{"compound": "CTe2", "space_group": "Pbcn", "system": "at 1.5 GPa", "method": "r2SCAN+D3(BJ)", "minimum optical phonon frequency ω_min at the Γ point (imaginary modes negative) [cm-1]": 14.89}
{"compound": "TiW2NiSi4", "space_group": "Pm", "system": "+1.2% uniaxial strain along [010]", "method": "PET-OMat-S (machine-learned potential)", "remark": "doubtful: it relaxed to a cell whose proportions differ from the given one's by over 8%", "mean atomic volume [Å3/atom]": 13.9}
{"compound": "Sb2Te3 (antimony telluride)", "space_group": "I4_1md", "system": "lattice parameters set to In2Te3 values", "method": "HSE06", "energy at which optical absorption first reaches 10 per micrometre [eV]": 0.757, "reflectance (589 nm) [%]": 44.93, "index of refraction at 589 nm": 3.563, "589 nm extinction coefficient": 2.249, "index of refraction at 193 nm": 1.029, "193 nm extinction coefficient": 1.625, "measured": "unstrained Sb2Te3 (trigonal, R-3m): refractive index 9"}
{"compound": "TiCo6Pt5", "space_group": "Cmmm", "method": "r²SCAN", "remark": "doubtful", "density [g/cm3]": 14.30, "mean nearest-neighbour (NN) spacing [Å]": 2.629, "unit-cell parameter a [Å]": 3.792, "b-axis lattice constant [Å]": 11.17, "lattice constant c [Å]": 7.547, "average of the 8 shortest interatomic distances from the Pt site [Å]": 2.650}
{"compound": "ZrRh4Ga3", "space_group": "R-3m", "system": "+1% biaxial strain in the (0001) plane", "method": "BEEF-vdW", "density of states within about 0.2 eV of the Fermi energy [states/eV per atom]": 0.588}
{"compound": "Cu2ZnSnS4 (CZTS)", "space_group": "Pmc2_1", "method": "optB88-vdW", "remark": "doubtful: it includes the strain energy of another functional's geometry", "energy relative to the Pmn21 ordering [meV per atom]": 33.80}
{"compound": "AgCu2Sn4", "space_group": "R-3m", "method": "PET-OMat-S (machine-learned potential)", "mean atomic volume [Å3/atom]": 22.1}
{"compound": "Cd2Hg4S3Se3", "space_group": "P3m1", "method": "PBEsol", "mean atomic volume [Å3/atom]": 26.9}
{"compound": "PtNi7", "space_group": "P-6m2", "method": "MS-B86bl", "density of states within about 0.2 eV of the Fermi energy [states/eV per atom]": 1.196, "spin polarization around the Fermi energy [%]": -71.43, "maximum site-projected spin moment [μ_B]": 0.827}
{"compound": "FeIrPt6", "space_group": "I4/mmm", "system": "+2% biaxial strain in the (001) plane", "method": "PBEsol", "⟨σ_∥⟩ (tension positive) [GPa]": 6.843}
{"compound": "HfRh5", "space_group": "Cmmm", "method": "WC", "density of states within about 0.2 eV of the Fermi energy [states/eV per atom]": 1.147}
{"compound": "Sc2Zr3Co2", "space_group": "C2/m", "method": "N12", "theoretical band-gap energy [eV]": 0.00}